Calculated properties

## amorphous gallium zinc oxide with an atomic Ga:Zn ratio of 2:1, O atom (bonded to 3 Ga; 2.54 Å from the defect) at interstitial H (charge +1; as a hydroxyl; nearest metals Zn at 2.3 Å, Ga at 2.4 Å, Zn at 2.8 Å, Ga at 3.0 Å and Ga at 3.1 Å)
r2SCAN results
remark: such values missed their lab check; a learned potential made the glass
¹⁷O quadrupolar coupling constant C_Q: 5.81 MHz
quadrupole asymmetry parameter η: 0.35

## bare Cu(111) surface, Si atom (in SiH2; bonded to 2 H, and to 3 Cu of the surface) of the adsorbed product of the step SiH3* → SiH2* + H* (earlier: SiH4 dissociates at its bond to H), at a coverage of 1.14/nm²
r²SCAN on r²SCAN+rVV10 geometries results
remark: the product may have lower forms
net Bader charge of the silicon atom in the ground state: 1.32 e
Q_Bader of Si (final state, incl. core-hole charge): 0.30 e
adsorbate's uptake of Bader electrons in response to core ionisation (overstates the charge transfer): 1.36

## C [Fd-3m, no. 227], scandium substitutional, total magnetization (μB): 0 for q = +1, 1 for q = 0
DD-r²SCAN results
remark: the spin is unsure; may be a broken-symmetry spin state; such values missed their lab check
vertical emission energy for radiative capture of an electron by the defect in charge state +1: 4.48 eV
vertical excitation energy from the defect level to the CBM, initial charge state 0: 4.74 eV
vertical photoluminescence energy for hole capture at charge 0: 0.85 eV
vertical optical transition energy for hole ionization at q = +1: 1.11 eV

## In-Ga-Zn oxide (amorphous, 5:1:6 metal atomic ratio), O atom (of a hydroxyl; neighbours Ga at 1.96 Å (which has 5 O), In at 2.18 Å (6 O), Zn at 2.33 Å (5 O); H at 0.974 Å; 0.97 Å from the defect) at interstitial H (charge -1; as a hydroxyl; nearest metals Zn at 2.4 Å, Zn at 2.4 Å, Zn at 2.4 Å, Ga at 2.6 Å and In at 2.7 Å)
HSE06 on r²SCAN geometries results
remark: such values missed their lab check; a learned potential made the glass; it may ionize in a larger cell; metals trap two of the electrons, and in HSE06 such forms are almost never as stable as charge +1; includes a lasting rearrangement of the glass
¹⁷O quadrupolar coupling constant C_Q: -6.30 MHz
quadrupole asymmetry parameter η: 0.64

## clean (111) surface of bixbyite Y₂O₃, reaction YCl3* + en(g) → YCl3(en)* (en = ethylenediamine) at a top Y atom (originally bonded to 5 O), lateral cell area of 1.94 nm²
RPBE//r²SCAN+rVV10 results
remark: not checked against measurements; a state may be metastable
energy change on ligand uptake: -0.24 eV

## (100)-oriented Si slab with a 2×1 reconstruction and every dimer atom singly terminated by Cl, one impact of a neutral 50 eV Ar atom, incident at 30° from the normal, on a line that passes 1.19 Å from Cl 1.9 Å above the top and 1.03 Å from Si 1.2 Å below the top, slab at 0 K
RPBE on r²SCAN geometries results
remark: not checked against measurements; one trajectory, not a mean
permanent energy change of the relaxed substrate and any sputtered or scattered species at rest, referenced to the unbombarded substrate and free projectile: 7.23 eV

## α-cristobalite SiO₂(101) surface with 4.9 single silanol groups per nm², band of the O-H stretch of weakly hydrogen-bonded OH bonded to Si (the lower in wavenumber of 2 such; 2 modes per cell) at the reacting site before the step O-H* + HfCp(NMe2)3 → O-Hf(C5H5)(NMe2)2* + HNMe2, lateral cell size 1.6 nm²
PBEsol results
remark: such values missed their lab check in r2SCAN+rVV10
harmonic band position averaged over modes with intensities as weights: 3492 cm-1

## Rh atom dissolved interstitially in amorphous Si₂N₂O, q = 0, average of the lowest-energy sites of the cells
r2SCAN results
remark: not checked against measurements; a learned potential made the glass; the guest binds to a flaw of the glass in some cells
dissolution energy relative to bulk Rh: 1.90 eV
solution energy referenced to the isolated Rh atom: -3.51 eV

## molybdenum nitride MoN [Pnma, no. 62], fluorine interstitial migration, F at the maximum of the energy profile for [010] diffusion, with 2 Mo and 2 N as neighbors
r2SCAN results
energy ħω of the lower of the two F modes transverse to the diffusion path (frozen lattice): 57 meV
ħω of F (stiffer of two modes perpendicular to the path, fixed host): 96 meV

## zircon-type HfSiO₄, fluorine dopant on an oxygen site complexed with a nitrogen dopant on an oxygen site, minimum-energy configuration at every charge state
r2SCAN results
remark: the pair may not be bound; not checked against measurements
lowest principal value of the defect elastic dipole, q = +2, Fermi energy at the valence-band maximum (expansion positive): -1.1 eV
intermediate principal component of the defect elastic dipole in charge state +2, Fermi energy at the valence-band maximum, positive for a defect that expands the host: 5.9 eV
maximum eigenvalue of the elastic dipole tensor Pij for q = +2 and EF = E_VBM (positive = expansive): 12.3 eV

## aluminum nitride AlN, ruthenium dopant on an aluminum site, charge +2, spin 1/2, about Cs symmetry, nucleus: Al with 4 N at 1.86 to 1.96 Å, 3.05 Å from the atom with the most spin, mean of 2 alike
PBEsol on HSE06 geometries results
²⁷Al quadrupolar coupling constant: 8.88 MHz
integrated spin magnetization in the atom's Voronoi volume: 0.003 electrons

## gaseous SiEtCl3, name: trichloro(ethyl)silane
G0W0@ωB97X-D3(BJ)//ωB97X-D3(BJ) results
remark: not checked against measurements
ionization energy of occupied level 12, counted from the highest, degenerate levels grouped: 21.2 eV
ionization energy of occupied level 13, counted from the highest, degenerate levels grouped: 24.8 eV
ionization energy of occupied level 14, counted from the highest, degenerate levels grouped: 25.4 eV
ionization energy of occupied level 15, counted from the highest, degenerate levels grouped: 26.4 eV

## reaction Rh(Me-amd)(CO)2* → Rh(Me-amd)(CO)* + CO* on Rh(111) precovered with 11.4 Al per nm², 1.57 nm² cell, Me-amd: N,N'-dimethylacetamidinate
harmonic transition-state theory on r²SCAN+rVV10//rev-vdW-DF2 results
remark: the same calculation in rev-vdW-DF2 missed its lab check on clean surfaces' barriers; the layer has a lower arrangement that the search missed; the barrier may be far too high, as the path may not begin at the reactant's lowest pose; the surface itself rearranges; the search may have missed a lower arrangement of the layer; only an estimate, as no saddle converged; the slab's lower magnetic state isn't used; may be too fast, as any rise to the separated fragments isn't counted
log10 of the reactive sticking coefficient at 300 °C: 0.0

## amorphous In-Ga-Zn oxide (In:Ga:Zn = 2:1:3), O atom (bonded to 1 In and 3 Zn; 2.64 Å from the defect) at an O vacancy (charge +2; the missing O was bonded to 1 In, 1 Ga and 2 Zn; nearest metals Zn at 2.2 Å, Ga at 2.3 Å, Zn at 2.4 Å, In at 2.6 Å and Zn at 3.4 Å)
HSE06 on r²SCAN geometries results
remark: such values missed their lab check; a learned potential made the glass
¹⁷O quadrupolar coupling constant C_Q: 3.13 MHz

## N-doped 2H-WSe₂ (P63/mmc) with 1% of Se sites substituted (3.2×10²⁰ cm⁻³), bulk layered crystal, periodic neutral dopants, undoped r2SCAN+rVV10 lattice, site symmetry 3m
r²SCAN+rVV10 results
remark: not checked against measurements
average bond length around N: 2.011 Å
off-site displacement of the nitrogen atom: 0.75 Å
supercell magnetic moment per dopant atom: 0.73 μ_B
⟨dNN⟩ of the replaced atom in the pure host: 2.533 Å

## H_1 on bare monoclinic ZrO₂(-111)
transition-state theory on PBEsol with r²SCAN+rVV10's prefactor results
remark: the same calculation in r2SCAN+rVV10 missed its lab check on barriers; it may desorb before it hops; the saddle lies beneath the surface
single-path hopping rate in the second most favourable direction at 25 °C: 8.6e-18 s⁻¹
single-path hopping rate in the second most favourable direction at 100 °C: 9.4e-12 s⁻¹
single-path hopping rate in the second most favourable direction at 250 °C: 7.2e-05 s⁻¹
single-path hopping rate in the second most favourable direction at 400 °C: 0.46 s⁻¹

## 4H-SiC [P6₃mc, no. 186], arsenic interstitial, 4H polytype, neutral, 1 unpaired electron, 1×10²⁰ defects/cm³, direction-averaged
r²SCAN + T-matrix and Boltzmann transport results
remark: this method missed its lab check; leaves out scattering by the defect's spin or reorientation
lattice thermal conductivity reduction at 300 K: 67 %
thermal resistivity increment ΔW (300 K): 4.7 m K/kW

## amorphous indium gallium oxide with an atomic In:Ga ratio of 1:5, O atom (bonded to 1 In and 2 Ga; 2.56 Å from the defect) at interstitial H (charge -1; as H on metal; nearest metals Ga at 1.7 Å, In at 1.8 Å, Ga at 2.3 Å, In at 2.8 Å and Ga at 3.6 Å)
LAK on r²SCAN geometries results
remark: such values missed their lab check; a learned potential made the glass; usually not the lowest form at this charge
¹⁷O quadrupolar coupling constant C_Q: 5.61 MHz

## CH₃CCH₂ on Al/Cu-terminated θ-CuAl₂(101)
rev-vdW-DF2 results
shortest C-Cu distance (adsorbate C, surface Cu): 2.23 Å
shortest C-Al distance (adsorbate C, surface Al): 1.99 Å
longest C-H bond length in the adsorbate: 1.10 Å
longest carbon-carbon bond length in the adsorbate: 1.51 Å

## (2×1) phase of H-covered Ge(001), band of the bend of GeH bonded to two Ge (the higher in wavenumber of 2 such; one mode per cell) at the reacting site after the step H* + H* → H2(g) (with both atoms from the first of two neighbouring top atoms that aren't dimerised (GeH-H and GeH-H); each site atom also has an outer H), lateral cell size 2.6 nm²
rev-vdW-DF2 results
remark: not checked against measurements; the product may have lower forms
out-of-plane IR intensity per cell: 0.0 km/mol

## gallium phosphide GaP, silver dopant on a gallium site, total magnetization (μB): 1 for q = -1, 0 for q = -2
DD-r²SCAN results
remark: from an extrapolated curve; such barriers missed their lab check, and real ones can be far lower
classical h⁺ capture barrier (CCD curve crossing, q_initial = -2): 1.31 eV

## the gas-phase dissociative ionization e⁻ + BCl2(iPr-amd) → BCl2 + iPr-amd⁺ (rearranged) + 2 e⁻, iPr-amd: N,N'-diisopropylacetamidinato
PBE0-D3(BJ)//ωB97X-D3(BJ) results
remark: not checked against measurements
Eth (thermochemical, 0 K): 10.90 eV

## bare Mo(100) following bromine adsorption, 15.2 × 10¹⁴ cm⁻² Br added, removal of one surface atom as MoBr4(g), lateral cell area of 0.79 nm²
rev-vdW-DF2//r²SCAN+rVV10 results
remark: not checked against measurements; a rebuilt layer, which a real surface needn't reach; an upper bound; r2SCAN+rVV10's magnetism here may be an artefact
E_rem, lowest value among the sites found, any ligands sourced from the surface: 1.62 eV

## product complex of the gas-phase protolysis TaCp(CO)4 + HBr → TaBr(CO)4 + CpH, singlet state
PBE0-D3(BJ)//ωB97X-D3(BJ) results
remark: not checked against measurements
ΔH(298 K) relative to separated reactants: 52.2 kJ/mol